DFT-r2SCAN run on Hf3Zn2Al3 (Cmcm) finished: nearest neighbours (Zn–Al) = 2.44 Å, nearest neighbours (Hf–Al) = 2.80 Å
r2SCAN+rVV10 run on Cs4TcSiS6 (P1) finished: nearest neighbours (Si–S) = 2.08 Å, nearest neighbours (Tc–S) = 2.18 Å, nearest neighbours (Cs–S) = 3.40 Å
DFT-r2SCAN run on Ca4NpN4 (C2/m) finished: nearest neighbours (Np–N) = 2.17 Å, nearest neighbours (Ca–N) = 2.41 Å
DFT-r2SCAN run on Au3As (Pmmn) finished: nearest neighbours (Au–As) = 2.52 Å
r2SCAN+rVV10 run on Pu2HBr3 (C2/m) finished: nearest neighbours (Pu–H) = 2.39 Å, nearest neighbours (Pu–Br) = 2.92 Å
DFT-r2SCAN run on TlPuO2(CO3) (P6_3/mmc) finished: nearest neighbours (C–O) = 1.28 Å, nearest neighbours (Pu–O) = 1.80 Å, nearest neighbours (Tl–O) = 3.07 Å
DFT-r2SCAN run on Ta5Ru6Cu (Immm) finished: nearest neighbours (Ta–Ru) = 2.63 Å, nearest neighbours (Ru–Cu) = 2.71 Å
r2SCAN+U run on NaUF5 (P2_1/c) finished: nearest neighbours (U–F) = 2.13 Å, nearest neighbours (Na–F) = 2.22 Å